First-principles data

Within PBE, a (0001)-oriented β-Sn3N4 surface (space group P6_3/m, No. 176) (3.4 Å thick layer) is found to have a conduction band minimum below the vacuum level of 5.06 eV.
Within PBEsol+D3(BJ), a (100)-oriented SnO2 surface (space group I4/m, No. 87) (16.0 Å thick layer) is found to have a conduction band minimum below the vacuum level of 6.32 eV. Experiment gives SnO2 (P42/mnm) an electron affinity of 4.8 eV.
The (11-20) surface of MgZn3O4 (space group P3m1) (4.9 Å film) was studied in PBEsol, where its conduction band minimum below the vacuum level equals 3.94 eV.
Within revPBE, a (100) film of In3PAsSb (about 9 Å thick ({100} on the underlying tetragonal axes)) is found to have a conduction band minimum below the vacuum level of 3.99 eV.
A sheet of Al2SeS (space group R3m) (3 layers) was studied in PBE+D3 (remark: doubtful), where its conduction band minimum below the vacuum level equals 4.12 eV.
a (110)-oriented rock salt SrS surface (16.9 Å thick layer) was studied in revPBE+D3(BJ), where its conduction band minimum below the vacuum level equals 1.89 eV.
Within r²SCAN+D4, a 2D sheet of Sb2Se3 (space group Pnma, No. 62) (2-layer-thick film) is found to have a conduction band minimum below the vacuum level of 4.19 eV. Measurements on Sb2Se3 (Pnma) find an electron affinity of 4.15 eV.
Within HSE06@PBE, a (110)-oriented zinc blende SiGe surface (9.9-Å-thick slab passivated with hydrogen) is found to have a conduction band minimum below the vacuum level of 3.11 eV.
Within LDA, a (110)-oriented SiO2 surface (space group I-4, No. 82) (18.5 Å thick layer) is found to have a conduction band minimum below the vacuum level of 4.24 eV. As measured, SiO2 (amorphous) has an electron affinity of 0.9 eV (300 K, approximate).
A 2D sheet of ZrTiP2Cl2 (space group Pm, No. 6) (3-layer-thick film) was studied in LDA (remark: doubtful), where its conduction band minimum below the vacuum level equals 5.63 eV.
Within PBE, a (010)-oriented Sn2Ge3Se2Te3 surface (space group Cm, No. 8) (6.3 Å thick layer) is found to have a conduction band minimum below the vacuum level of 4.19 eV.
a (110)-oriented NaCl-type BaTe surface (12.5 Å thick layer) was studied in PBE+D3, where its conduction band minimum below the vacuum level equals 2.12 eV. In the lab, BaTe (cubic, Fm-3m) shows an electron affinity of 1.43 eV (298 K).